Simulation summary

| formula | symmetry | system | functional | remark | result |
|---|---|---|---|---|---|
| the gas-phase reaction TeCl(NH2) → TeCl + NH2 | - | - | a collision-limit estimate on ωB97M-V//PBE0-D3(BJ) | not checked against measurements; spin-orbit coupling is treated only roughly | log10 of the upper limit to the high-pressure-limit rate constant (s⁻¹) at 200 °C -8.2; log10 of the upper limit to the high-pressure-limit rate constant (s⁻¹) at 300 °C -3.8; log10 of the upper limit to the high-pressure-limit rate constant (s⁻¹) at 400 °C -0.7 |
| adsorbed SiF2 on clean CoSi2(111) with a Si–Co–Si triple layer as the outermost layer | - | molecularly adsorbed at 0.91 per nm² | vdW-DF2 | not checked against measurements | E_ads (negative for stable adsorption) -1.36 eV |
| the reaction CH3CHC* → CH2CHC* + H* on Si-terminated IrSi(011) (axes b < a < c) | - | - | rev-vdW-DF2 | not checked against measurements | ΔEr (each adsorbed species calculated separately) -0.01 eV |
| CF3OCF=CF2(g) dissociating to CF3OCFCF(g) and F(g) | - | parent molecule: perfluoro(methyl vinyl ether) | B2GP-PLYP-D3(BJ)//ωB97X-D3(BJ) | not checked against measurements | dissociation energy at 0 K 5.41 eV |
| fluorine–titanium neutral-atom pair in isolation | - | lowest-lying state found, measured from the free-atom dissociation limit | scalar-relativistic PBE0 | not checked against measurements | interatomic potential at 0.9 Å 45.88 eV; interatomic potential at 1 Å 26.97 eV; interatomic potential at 1.1 Å 14.46 eV; interatomic potential at 1.2 Å 6.138 eV; interatomic potential at 1.3 Å 0.800 eV; interatomic potential at 1.4 Å -2.438 eV |
| polar orthorhombic (Pca2_1) ZrO2, Al on 6.25% of cation sites, Ce on 3.12% of cation sites, compensating O vacancies on 1.56% of O sites | - | stress-free boundary conditions, one quasirandom Zr29Al2CeO63 simulation cell, whole-cell polarization switching that swaps polar and spacer layers | r2SCAN+rVV10 | - | mean anion displacement between the two polarization states, relative to the cations 0.487 Å; average effective charge carried by an anion during switching -1.97 e |
| Si(100)-(2×1):F with one F on each dimer atom | - | etch step (*Si)2(*SiF)Si• + IF5(g) → (*Si)2(*SiF)SiF + IF4(g) (the dangling bond taking F from IF5), cell area 1.18 nm² | r2SCAN+rVV10 | - | difference in zero-point energy between the transition state and the adsorbed state (TS minus adsorbed) -0.04 eV; ΔZPE of the transition state relative to the separated reactants -0.02 eV; ZPE contribution to the adsorption energy of the unreacted adsorbed state 0.02 eV; ZPE correction to the reaction energy (separated reactants → separated products) -0.03 eV |
| amorphous In-Ga-Zn-O (In:Ga:Zn = 2:1:1) | - | 13 O atoms (those within 4 Å of the defect) at an O vacancy holding one H (charge +1; as H on metal; the missing O was bonded to 2 In and 1 Ga; nearest metals In at 2.1 Å, In at 2.4 Å, Zn at 2.6 Å, Ga at 2.7 Å and Zn at 3.1 Å) | r²SCAN | not checked against measurements; a learned potential made the glass; without the cell's charged background, about 0.2 eV higher per unit of positive charge | average defect-induced change in the initial-state O 1s binding energy of the same atoms 0.07 eV |
| gaseous ZnMe2 | - | - | PBE0-D3(BJ) | - | electric dipole moment 0.00 D; highest occupied molecular orbital (HOMO) energy -7.19 eV; computed HOMO–LUMO gap 6.86 eV; zero-point energy (ZPE) 184.7 kJ/mol; S°(298 K) 304 J/(mol K); ω of the strongest IR band (harmonic) 718 cm^-1 |
| amorphous InGaZnO4 | - | O atom (bonded to 1 In, 1 Ga and 1 Zn; 3.18 Å from the defect) at an O vacancy holding one H (charge -1; as H on metal; the missing O was bonded to 2 In, 1 Ga and 1 Zn; nearest metals In at 1.6 Å, In at 2.0 Å, Zn at 2.2 Å, Ga at 3.3 Å and Ga at 3.4 Å) | r²SCAN | such values missed their lab check; a learned potential made the glass; metals trap two of the electrons, and in HSE06 such forms are almost never as stable as charge +1 | nuclear quadrupole coupling constant C_Q of ¹⁷O 5.74 MHz; quadrupole asymmetry parameter η 0.29 |
| monoclinic HfO2 | P21/c | S on O's site, on the 4e site with 3 Hf + 1 O neighbours at a mean 2.19 Å, with the pure elements as reservoirs | HSE | an unsure finite-size correction; not checked against measurements | E_form at the VBM (q = +6) -3.98 eV |
| h-BN | P63/mmc | Er on B's site | r2SCAN+rVV10 | - | shortest Er–N bond length, q = +1 2.08 Å; displacement of Er from the lattice site in charge state +1 1.25 Å; shortest Er–N bond length, q = -1 2.08 Å; displacement of Er from the lattice site in charge state -1 1.08 Å |